Simulation summary

## polar orthorhombic (Pca21) Hf0.5Zr0.5O2 with Sc on 12.5% of the cation sites and compensating vacancies on 3.12% of the O sites, stress-free, one quasi-random Hf14Zr14Sc4O62 cell, uniform polarization reversal with the polar and spacer layers swapping roles
GGA-PBEsol results
remark: the same calculation in r2SCAN+rVV10 missed its lab check; real films switch at far lower fields
intrinsic switching field from the maximum slope of the energy path, forward: 7.3 MV/cm
intrinsic coercive field from max. dE/dP along the path, backward switching: 3.4 MV/cm

## substoichiometric polar Pca2_1 Hf₀.₂₅Zr₀.₇₅O₂ with uncompensated oxygen vacancies occupying 4.69% of the O sublattice, unstressed, one Zr₂₄Hf₈O₆₁ SQS, uniform polarization inversion, SA-type oxygen displacement across the cation planes, Pbcm structure on the path
r2SCAN+rVV10 results
remark: this method missed its lab check; real films switch at far lower fields
intrinsic switching field from the maximum slope of the energy path, forward: 12.4 MV/cm
intrinsic coercive field from max. dE/dP along the path, backward switching: 12.1 MV/cm

## Ca-doped polar orthorhombic ZrO₂ (Pca2₁) with Ca on 3.12% of cation sites and charge-compensating vacancies on 1.56% of O sites, (111) thin film, in-plane biaxial strain -1%, one Zr₃₁CaO₆₃ quasirandom supercell, homogeneous ferroelectric switching along the Pbcm path in which O²⁻ penetrates the cation planes
GGA-PBEsol results
remark: the same calculation in r2SCAN+rVV10 missed its lab check; real films switch at far lower fields
intrinsic switching field from the maximum slope of the energy path, forward: 15.3 MV/cm
intrinsic coercive field from max. dE/dP along the path, backward switching: 15.2 MV/cm

## Al₀.₈₃Sc₀.₁₇N (wurtzite), Lu content 16.7% of cation sites, fully relaxed, one Al₃₂Sc₈Lu₈N₄₈ SQS, uniform switching through the layered hexagonal (P6_3/mmc) structure
r²SCAN results
remark: the same calculation in r2SCAN+rVV10 missed its lab check; real films switch at far lower fields
intrinsic switching field from the maximum slope of the energy path, forward: 17.4 MV/cm
intrinsic coercive field from max. dE/dP along the path, backward switching: 19.0 MV/cm

## Pca2₁ HfO₂ with 6.25% Y on cation sites and compensating vacancies on 1.56% of O sites, dopants filling adjacent cation planes perpendicular to the b axis in turn, stress: 0, cell: Hf₃₀Y₂O₆₃, polarization switching: homogeneous, path: via tetragonal
r2SCAN+rVV10 results
remark: this method missed its lab check; real films switch at far lower fields
intrinsic switching field from the maximum slope of the energy path, forward: 16.0 MV/cm
intrinsic coercive field from max. dE/dP along the path, backward switching: 13.0 MV/cm

## polar orthorhombic HfO₂ (space group Pca2_1) with 3.12% of the cations replaced by Al and 1.56% of the anions replaced by F, zero external stress, single Hf₃₁AlO₆₃F SQS cell, concerted ferroelectric switching via tetragonal geometry
LDA results
remark: the same calculation in r2SCAN+rVV10 missed its lab check; the tetragonal structure is distorted; real films switch at far lower fields
intrinsic switching field from the maximum slope of the energy path, forward: 21.1 MV/cm
intrinsic coercive field from max. dE/dP along the path, backward switching: 20.6 MV/cm

## Y-doped polar orthorhombic ZrO₂ (Pca2₁) with Y on 6.25% of cation sites and charge-compensating vacancies on 1.56% of O sites, (001) film with ε_xx = ε_yy = 0% in the film plane, one Zr₃₀Y₂O₆₃ SQS supercell, all polar units switched together via the tetragonal phase
r2SCAN+rVV10 results
remark: this method missed its lab check; real films switch at far lower fields
intrinsic switching field from the maximum slope of the energy path, forward: 7.7 MV/cm
intrinsic coercive field from max. dE/dP along the path, backward switching: 5.4 MV/cm

## Ca-doped polar orthorhombic HfO₂ (Pca2₁) with Ca on 3.12% of cation sites and charge-compensating vacancies on 1.56% of O sites, (111) thin film, in-plane biaxial strain -1%, one Hf₃₁CaO₆₃ quasirandom supercell, homogeneous ferroelectric switching along the Pbcm path in which O²⁻ penetrates the cation planes
GGA-PBEsol results
remark: the same calculation in r2SCAN+rVV10 missed its lab check; real films switch at far lower fields
intrinsic switching field from the maximum slope of the energy path, forward: 20.4 MV/cm
intrinsic coercive field from max. dE/dP along the path, backward switching: 19.4 MV/cm

## AlN (wurtzite), Sc content 27.1% of cation sites, (0001)-oriented film at 0% epitaxial strain, biaxial, one Al₃₅Sc₁₃N₄₈ special quasirandom structure, uniform switching through the hexagonal layered (h-BN-type) phase
r2SCAN+rVV10 results
remark: this method missed its lab check; real films switch at far lower fields
intrinsic switching field from the maximum slope of the energy path, forward: 26.2 MV/cm
intrinsic coercive field from max. dE/dP along the path, backward switching: 25.8 MV/cm

## polar Pca2₁ ZrO₂ with cation-site fractions of 12.5% Sc and 12.5% Nb, mechanically free, single SQS configuration Zr₂₄Sc₄Nb₄O₆₄, uniform polarization flip, spacer layers turn polar and polar layers turn into spacers
r²SCAN results
remark: the same calculation in r2SCAN+rVV10 missed its lab check; another path to the same state is lower; real films switch at far lower fields
intrinsic switching field from the maximum slope of the energy path, forward: 9.9 MV/cm
intrinsic coercive field from max. dE/dP along the path, backward switching: 9.7 MV/cm

## polar orthorhombic (Pca21) HfO2 with In on 12.5% of the cation sites and compensating vacancies on 3.12% of the O sites, stress-free, one quasi-random Hf28In4O62 cell, uniform polarization reversal with oxygen crossing the cation planes, through Pbcm
r2SCAN+rVV10 results
remark: this method missed its lab check; real films switch at far lower fields
intrinsic switching field from the maximum slope of the energy path, forward: 17.0 MV/cm
intrinsic coercive field from max. dE/dP along the path, backward switching: 17.0 MV/cm

## Co-doped polar orthorhombic HfO₂ (Pca2₁) with Co on 3.12% of cation sites and charge-compensating vacancies on 1.56% of O sites, zero external stress, single Hf₃₁CoO₆₃ SQS cell, concerted ferroelectric switching via tetragonal geometry
LDA results
remark: the same calculation in r2SCAN+rVV10 missed its lab check; real films switch at far lower fields
intrinsic switching field from the maximum slope of the energy path, forward: 15.2 MV/cm
intrinsic coercive field from max. dE/dP along the path, backward switching: 13.7 MV/cm

## wurtzite AlN with Gd on 41.7% of the cation sites, stress-free, one quasi-random Al28Gd20N48 cell, uniform polarization reversal through the layered hexagonal structure
r2SCAN+rVV10 results
remark: this method missed its lab check; real films switch at far lower fields
intrinsic switching field from the maximum slope of the energy path, forward: 20.0 MV/cm
intrinsic coercive field from max. dE/dP along the path, backward switching: 22.6 MV/cm

## wurtzite Ga0.75Sc0.25N with Al on 50% of the cation sites, stress-free, one quasi-random Al24Sc12Ga12N48 cell, uniform polarization reversal through the layered hexagonal structure
r2SCAN+rVV10 results
remark: this method missed its lab check; real films switch at far lower fields
intrinsic switching field from the maximum slope of the energy path, forward: 21.2 MV/cm
intrinsic coercive field from max. dE/dP along the path, backward switching: 20.6 MV/cm

## polar orthorhombic (space group No. 29) ZrO₂ co-substituted with La (3.12% of cation sites) and Gd (3.12% of cation sites) plus compensating O-site vacancies (1.56% of O sites), mechanically free, single SQS configuration Zr₃₀LaGdO₆₃, uniform polarization flip, spacer layers turn polar and polar layers turn into spacers
GGA-PBEsol results
remark: the same calculation in r2SCAN+rVV10 missed its lab check; real films switch at far lower fields
intrinsic switching field from the maximum slope of the energy path, forward: 7.6 MV/cm
intrinsic coercive field from max. dE/dP along the path, backward switching: 6.4 MV/cm

## GaN (wurtzite), Gd content 8.33% of cation sites, (0001)-oriented film at -2% epitaxial strain, biaxial, one Ga₄₄Gd₄N₄₈ special quasirandom structure, uniform switching through the hexagonal layered (h-BN-type) phase
GGA-PBEsol results
remark: the same calculation in r2SCAN+rVV10 missed its lab check; real films switch at far lower fields
intrinsic switching field from the maximum slope of the energy path, forward: 48.4 MV/cm
intrinsic coercive field from max. dE/dP along the path, backward switching: 49.2 MV/cm

## GaN (wurtzite), Er content 8.33% of cation sites, fully relaxed, one Ga₄₄Er₄N₄₈ SQS, uniform switching through the layered hexagonal (P6_3/mmc) structure
r2SCAN+rVV10 results
remark: this method missed its lab check; real films switch at far lower fields
intrinsic switching field from the maximum slope of the energy path, forward: 36.1 MV/cm
intrinsic coercive field from max. dE/dP along the path, backward switching: 36.1 MV/cm

## Si-doped wurtzite GaN with Si on 12.5% of cation sites and charge-compensating vacancies on 4.17% of cation sites, fully relaxed, one Ga₄₀Si₆N₄₈ SQS, uniform switching through the layered hexagonal (P6_3/mmc) structure
LDA results
remark: the same calculation in r2SCAN+rVV10 missed its lab check; real films switch at far lower fields
intrinsic switching field from the maximum slope of the energy path, forward: 39.7 MV/cm
intrinsic coercive field from max. dE/dP along the path, backward switching: 38.2 MV/cm

## GaN (wurtzite), Y content 16.7% of cation sites, (0001)-oriented film at +2% epitaxial strain, biaxial, one Ga₄₀Y₈N₄₈ special quasirandom structure, uniform switching through the hexagonal layered (h-BN-type) phase
GGA-PBEsol results
remark: the same calculation in r2SCAN+rVV10 missed its lab check; real films switch at far lower fields
intrinsic switching field from the maximum slope of the energy path, forward: 28.7 MV/cm
intrinsic coercive field from max. dE/dP along the path, backward switching: 28.8 MV/cm

## HfO₂:Sn (polar orthorhombic, Pca2_1) with Sn on 6.25% of cation sites and 1.56% of O sites vacant, the vacancies uncompensated, unstressed, one Hf₃₀Sn₂O₆₃ SQS, uniform polarization inversion, SA-type oxygen displacement across the cation planes, Pbcm structure on the path
GGA-PBEsol results
remark: the same calculation in r2SCAN+rVV10 missed its lab check; real films switch at far lower fields
intrinsic switching field from the maximum slope of the energy path, forward: 16.0 MV/cm
intrinsic coercive field from max. dE/dP along the path, backward switching: 17.2 MV/cm

## wurtzite Al0.75Sc0.25N with La on 12.5% of the cation sites, stress-free, one quasi-random Al30Sc12La6N48 cell, uniform polarization reversal through the layered hexagonal structure
LDA results
remark: the same calculation in r2SCAN+rVV10 missed its lab check; real films switch at far lower fields
intrinsic switching field from the maximum slope of the energy path, forward: 17.2 MV/cm
intrinsic coercive field from max. dE/dP along the path, backward switching: 21.3 MV/cm

## wurtzite GaN with Sc on 41.7% of the cation sites, (0001) film at -1% biaxial strain, one quasi-random Ga28Sc20N48 cell, uniform polarization reversal through the layered hexagonal structure
r2SCAN+rVV10 results
remark: this method missed its lab check; real films switch at far lower fields
intrinsic switching field from the maximum slope of the energy path, forward: 25.0 MV/cm
intrinsic coercive field from max. dE/dP along the path, backward switching: 24.9 MV/cm

## polar orthorhombic Hf₀.₅Zr₀.₅O₂ (space group 29) with a cation-site Ti fraction of 12.5%, unstressed, one Hf₁₄Zr₁₄Ti₄O₆₄ SQS, uniform polarization inversion, SA-type oxygen displacement across the cation planes, Pbcm structure on the path
GGA-PBEsol results
remark: the same calculation in r2SCAN+rVV10 missed its lab check; real films switch at far lower fields
intrinsic switching field from the maximum slope of the energy path, forward: 14.0 MV/cm
intrinsic coercive field from max. dE/dP along the path, backward switching: 14.0 MV/cm

## wurtzite AlN alloyed with Zn and Ta at 16.7% and 8.33% of the cation sites, respectively, fully relaxed, one Al₃₆Zn₈Ta₄N₄₈ SQS, uniform switching through the layered hexagonal (P6_3/mmc) structure
LDA results
remark: the same calculation in r2SCAN+rVV10 missed its lab check; real films switch at far lower fields
intrinsic switching field from the maximum slope of the energy path, forward: 22.4 MV/cm
intrinsic coercive field from max. dE/dP along the path, backward switching: 22.1 MV/cm